First-principles data

* Ni4ScSb [No. 216]: r2SCAN meta-GGA magnetic moment per atom 0.14 μB per atom